Simulation summary

monoclinic HfSn2S5Se (Cm, no. 8), 2D form, number of layers: 1 / HSE06@PBE / theoretical smallest direct gap 1.883 eV
orthorhombic YSc2N3 (Cmcm, no. 63), C on the N site (CN) (next to 4 Sc and 2 Y), C doping level: 8.33% / optB88-vdW (remark: doubtful) / net μ_spin per cell 0.181 μ_B / maximum local spin moment 0.048 μ_B